Ba2YCu3O7 (Pmmm): theory against experiment

Plasma energy
- calculated, r²SCAN: 2.26 eV
- calculated, r²SCAN, from the Fermi surface: 2.26 eV
- calculated, PBEsol, from the Fermi surface: 3.21 eV
- expt.: 3.1 eV (300 K, optical reflectance and EELS)
- expt.: 3 eV (ceramic, from integral of optical conductivity, infrared reflectivity)

Transverse speed of sound
- calculated, LAK: 3.12 km/s
- calculated, vdW-DF3-opt2: 3.07 km/s
- calculated, LDA: 3.19 km/s
- calculated, vdW-DF-cx: 3.1 km/s
- calculated, PBE: 2.94 km/s
- calculated, vdW-DF2: 2.86 km/s
- calculated, optB86b-vdW: 3.07 km/s
- calculated, r²SCAN+rVV10: 3.24 km/s
- calculated, PBEsol: 3.08 km/s
- calculated, r²SCAN: 3.19 km/s
- calculated, BEEF-vdW: 2.91 km/s
- calculated, BLYP: 2.81 km/s
- calculated, r²SCAN+D4: 3.21 km/s
- calculated, revPBE: 2.84 km/s
- expt.: 2.6 km/s (ceramic, 300 K)

Longitudinal speed of sound
- calculated, optB86b-vdW: 5.66 km/s
- calculated, revTPSS: 5.72 km/s
- calculated, r²SCAN: 5.76 km/s
- calculated, PBEsol: 5.72 km/s
- calculated, r²SCAN+rVV10: 5.88 km/s
- calculated, revPBE: 5.12 km/s
- calculated, BLYP: 5.08 km/s
- calculated, RPBE: 5.02 km/s
- calculated, vdW-DF-cx: 5.72 km/s
- calculated, r²SCAN+D4: 5.82 km/s
- calculated, rev-vdW-DF2: 5.62 km/s
- calculated, PBE+D3: 5.58 km/s
- calculated, LDA: 5.94 km/s
- calculated, PBE: 5.39 km/s
- expt.: 4.2 km/s (ceramic, 300 K)